Calculated properties

unpassivated InP(110) surface, etch step Br2(g) → Br (on 1 In) + Br (on 1 P) (Br2 breaking its Br-Br bond), A = 1.47 nm² per surface cell | r²SCAN+rVV10 (remark: the saddle may be that of another motion) | Br-Br distance at the transition state (a bond that the reaction breaks) 2.46 Å | lower bound on the transition state's imaginary frequency 57 cm-1
interstitial-type C defect near the boundary of non-crystalline HfO2 on non-crystalline InGaZn4O7, 4.3 Å into the amorphous HfO2 from interface 1, bonded to 3 O at charge +4, bonded to 1 Hf + 2 O at charge +2 | hybrid DFT (HSE06) (remark: one site in one model; one charge is only metastable; includes a wider rearrangement of the stack; not converged with the cell's size; this method missed its lab check) | transition level above valence band of amorphous InGaZn4O7 (+4/+3) 4.12 eV | transition level below conduction band of amorphous InGaZn4O7 (+4/+3) -1.65 eV | transition level above valence band of amorphous HfO2 (+4/+3) 3.95 eV | transition level below conduction band of amorphous HfO2 (+4/+3) 1.61 eV | transition level above valence band of amorphous InGaZn4O7 (+4/+2) 3.26 eV | transition level below conduction band of amorphous InGaZn4O7 (+4/+2) -0.78 eV
W (wolfram) (space group Im-3m, cubic), step running along the [010] direction on the (100) facet, average over 9-fold coordinated W atoms (neighbors within 3.28 Å) on the stepped (901) surface with 14.2 Å wide terraces and unreconstructed single-layer steps | DFT-PBEsol | outward displacement from the bulk site (normal to the vicinal surface) -0.16 Å | mean change in its bond lengths from the bulk -2.1 % | centre of its occupied d states (relative to the Fermi level) -2.05 eV
deposition of one formula unit of solid MoSi2 from one MoCl5(g) and 9/2 SiH4(g), releasing 5/2 SiCl2(g) and 9 H2(g) | rev-vdW-DF2 (remark: this method missed its lab check, putting depositions too far uphill) | electronic reaction energy -1.64 eV | reaction free energy with each gas at 1 bar (200 °C) -5.33 eV | reaction free energy with each gas at 1 bar (300 °C) -6.02 eV | reaction free energy with each gas at 1 bar (400 °C) -6.72 eV
gaseous SiHCl2, name: dichlorosilyl radical | G0W0@ωB97X-D3(BJ)//ωB97X-D3(BJ) (remark: not checked against measurements) | binding energy of occupied level 1 (counted from the highest, with levels of like energy grouped) 9.2 eV | binding energy of occupied level 2 (counted from the highest, with levels of like energy grouped) 12.3 eV | binding energy of occupied level 3 (counted from the highest, with levels of like energy grouped) 12.6 eV | binding energy of occupied level 4 (counted from the highest, with levels of like energy grouped) 13.1 eV | binding energy of occupied level 5 (counted from the highest, with levels of like energy grouped) 13.5 eV | binding energy of occupied level 6 (counted from the highest, with levels of like energy grouped) 14.3 eV
gaseous IrCp(CO)(NCMe), name: (acetonitrile)(carbonyl)(cyclopentadienyl)iridium | G0W0@ωB97X-D3(BJ)//ωB97X-D3(BJ) (remark: not checked against measurements) | binding energy of occupied level 7 (counted from the highest, with levels of like energy grouped) 12.2 eV | binding energy of occupied level 8 (counted from the highest, with levels of like energy grouped) 12.3 eV | binding energy of occupied level 9 (counted from the highest, with levels of like energy grouped) 13.3 eV | binding energy of occupied level 10 (counted from the highest, with levels of like energy grouped) 13.7 eV | binding energy of occupied level 11 (counted from the highest, with levels of like energy grouped) 14.5 eV | binding energy of occupied level 12 (counted from the highest, with levels of like energy grouped) 14.9 eV
AlHCp adsorbed on Al/Cu-terminated θ-CuAl2(101) | rev-vdW-DF2 (remark: this method missed its lab check; some starts fell apart, so it may be short-lived) | formation energy (against Al(s), CH4(g) and H2(g)) 5.02 eV
h-BN (space group P63/mmc), Mg on B's site, at the measured lattice, charge +1, spin 1, about C3v symmetry, nucleus: B with 3 N at 1.44 to 1.45 Å, 3.82 Å from the atom with the most spin, mean of 3 alike | r²SCAN on HSE06 geometries | quadrupole coupling eQVzz/h of ¹¹B 3.74 MHz | net spin on the atom (in its Voronoi cell) -0.002 electrons
reactant complex of the gas-phase oxidative addition Ir(Me-amd)(CO)2 + SiH2Cl2 → IrH(Me-amd)(SiHCl2)(CO)2, singlet; Me-amd: N,N'-dimethylacetamidinate | PBE0-D3(BJ)//ωB97X-D3(BJ) (remark: not checked against measurements) | enthalpy at 298 K relative to the separated reactants -24.5 kJ/mol
wurtzite ZnO (space group P63mc), Ag on Zn's site next to interstitial Li, charge +1, spin 1/2, about Cs symmetry, nucleus: Zn with 4 O at 1.95 to 1.99 Å, 2.97 Å from the atom with the most spin, mean of 2 alike | PBEsol on HSE06 geometries | quadrupole coupling eQVzz/h of ⁶⁷Zn -7.00 MHz | net spin on the atom (in its Voronoi cell) 0.011 electrons
alpha-quartz silicon(IV) oxide, F(O)-V(O) pair, total spin moment of 1 μB in the +2 charge state and 0 μB in the +1 charge state, with a metastable structure in the +2 charge state | DD-r²SCAN (remark: one charge is never the lowest (negative U); the pair isn't bound at some charges; such barriers missed their lab check, and real ones can be far lower) | classical capture barrier from the configuration-coordinate curves (hole capture at charge +1) 0.03 eV | Marcus capture barrier (hole capture at charge +1) 0.09 eV
hydroxyl-terminated hexagonal La2O3(0001) with a surface OH density of 10.0 nm⁻², Ti atom (in Cl3Ti; bonded to 3 Cl, and to 3 O of the surface) of the adsorbed product of the step O-H* + TiCl4 → O-TiCl3* + HCl, 0.83 nm⁻² coverage | r²SCAN ΔSCF on r²SCAN+rVV10 geometries (remark: not checked against measurements; one of several forms of this termination; the surface is metastable, as it has a lower form; the product may have lower forms; a little less sure, as it converged slowly; less sure for a transition metal in a compound) | core-level Ti 2p3/2 binding-energy shift (relative to Ti bonded to 4 Cl in gaseous TiCl4) -3.81 eV | final-state (screening) part of the Ti 2p3/2 shift (relative to Ti bonded to 4 Cl in gaseous TiCl4) -1.54 eV
Si2CN4 (silicon carbodiimide nitride) (space group Aea2, orthorhombic), Fe(Si) | DD-RSH-CAM (remark: less sure for a partly filled d or f shell; the carriers may be the host's own; a charge may not be stable; this method missed its lab check) | transition level above valence band (+2/+1) 0.42 eV | transition level below conduction band (+2/+1) 7.03 eV
amorphous In-Ga-Zn-O (In:Ga:Zn = 3:1:1), In atom (neighbours O at 2.08, 2.12, 2.14, 2.15 and 2.22 Å; nearest metal Zn at 3.27 Å; 2.44 Å from the defect) at an O vacancy (charge +2; the missing O was bonded to 3 In; nearest metals In at 2.4 Å, In at 2.5 Å, In at 3.0 Å, Zn at 3.1 Å and In at 3.2 Å) | DFT (r2SCAN) (remark: such values missed their lab check, which had only other elements; a learned potential made the glass) | quadrupole coupling C_Q of ¹¹⁵In 269 MHz | field-gradient asymmetry η 0.62
Ge in the symmetric tilt Σ3(112)/[1-10] GB of fcc Cu, most stable site, solute coverage of 1 atom per 0.63 nm² | DFT (r2SCAN) | shortest Ge-Cu distance from the solute 2.47 Å | Bader charge of the Ge solute -0.03 e | Voronoi volume of the Ge solute 11.9 Å³
F at the coherent twin boundary of a Σ3 (111)[1-10] symmetric tilt bicrystal of fcc Ir, occupying Ir lattice sites, 3.12 solutes per nm² | PBEsol + SOC + Landauer transport (remark: the same calculation in r2SCAN missed its lab check on pure metals' clean boundaries; may not be converged) | specific resistance added to the clean boundary's 0.285 fΩ m² | specific resistance 0.423 fΩ m² | mean electron reflection probability 43.4 % | Landauer conductance per area 1.025 ×10¹⁵ S/m²
short-circuited TiN(111)/Hf0.5Zr0.5O2(001)/TiN(111) capacitor with a polar Pca2_1 film and Ti-terminated electrodes, 8 cation planes thick, ordered alloy, rock-salt TiN strained to fit the film, single domain, polarization counted from cubic fluorite, with Al in place of all the outermost cations and 1/2 O removed for each outermost cation at its top interface, polarized away from the top interface | PBEsol on r²SCAN+rVV10 geometries (remark: not checked against measurements; the film became distorted at an interface) | out-of-plane electric field in the film (negative if it opposes the polarization) -6.2 MV/cm
gaseous BH(iPr)2⁺, doublet, cation of: diisopropylborane | ωB97X-D3(BJ) | B-H distance (center to ligand) 1.185 Å | shortest B-C distance (center to ligand) 1.608 Å | longest B-C distance (center to ligand) 1.621 Å | C-B-C angle 110 degrees | smallest C-B-H angle 125 degrees | largest C-B-H angle 126 degrees
fluorinated m-ZrO2(-111) with 18.0 F/nm², reaction Zr* + 4 F* + 3 CH3SH(g) → Zr vacancy + ZrF(SCH3)3(g) + 3 HF(g) at a top Zr atom (originally bonded to 6 F; already out on the surface, 6.4 Å from its lattice site), with surface reconstruction, 1.33 nm² surface cell | HSE06-D3(BJ)//r²SCAN+rVV10 (remark: r2SCAN+rVV10 missed its lab check on which materials etch; the surface has many rebuilt forms, and lower ones may exist; the surface is metastable, as it has a lower form) | overall reaction energy per atom removed 4.93 eV
the gas-phase ligand exchange MoHCl3 + AlH3 → MoH2Cl2 + AlH2Cl | PW6B95-D3(BJ)//ωB97X-D3(BJ) (remark: not checked against measurements) | reaction enthalpy at 298 K -18.3 kJ/mol
m-hafnium(IV) oxide, F(O)-Mg(Hf) pair, charge 0, spin 1/2, on the O site with 3 Hf at a mean 2.08 Å, about C1 symmetry, nucleus: F with 1 Mg at 2.07 Å and 2 Hf at 2.14 to 2.23 Å, part of the defect, 2.72 Å from the atom with the most spin | PBEsol on HSE06 geometries (remark: this charge is never the stable one; in a test radical the isotropic part was over 25% off the all-electron value) | isotropic ¹⁹F hyperfine coupling a 1.75 MHz | axial ¹⁹F hyperfine coupling b (A∥ = a + 2b) 6.88 MHz
germanium-I, P(Ge)-V(Ge) pair, charge-state-specific ground-state geometry | hybrid DFT (HSE06) (remark: the spin is unsure) | change in formation energy at a hydrostatic volume change of -1.5% (charge -1, Fermi level at the valence band top) -149 meV | change in formation energy at a hydrostatic volume change of +1.5% (charge -1, Fermi level at the valence band top) 126 meV | change in formation energy at -2% biaxial strain in the (001) plane in the most favourable orientation (charge -1, Fermi level at the valence band top) -435 meV | change in formation energy at +2% biaxial strain in the (001) plane in the most favourable orientation (charge -1, Fermi level at the valence band top) -19 meV | change in formation energy at -1% strain under uniaxial stress along [110] in the most favourable orientation (charge -1, Fermi level at the valence band top) -179 meV | change in formation energy at +1% strain under uniaxial stress along [110] in the most favourable orientation (charge -1, Fermi level at the valence band top) -34 meV
Hf-site In near the a-HfO2/a-In2O3 interface, d = 0.4 Å from interface 1 into a-HfO2, local coordination 6 × O | TASK (remark: one site in one model; involves a charge at which the stack's own anions bond to each other; not converged with the cell's size; the same calculation in HSE06 missed its lab check) | transition level above valence band of amorphous In2O3 (+1/-1) 0.60 eV
ZrSi2 (zirconium disilicide) (space group Cmcm, orthorhombic), S diffusing interstitially, at the energy minimum S displaces one Si atom and sits on its lattice site | PBEsol on rescaled r²SCAN geometries (remark: not checked against measurements) | migration barrier for diffusion in three dimensions (without zero-point energy) 2.26 eV | migration barrier for diffusion in three dimensions (with zero-point energy from r2SCAN) 2.27 eV